Q: What does r²SCAN+D3(BJ) give for VSSe in P3m1?
A: The net magnetic moment μ is 0.32 μ_B/atom.

Task: estimate the PBEsol result for Mn2GaB6 in R-3m (keeping the Al2GaB6 lattice).
Answer: computed E_gap 0.00 eV

Q: What does PBEsol give for Ag3InSnBi in R3?
A: The formation energy from the elements is 0.04 eV/atom.

Task: estimate the PBEsol result for Nb2O3 in C2/c.
Answer: V/N 11.1 Å³ per atom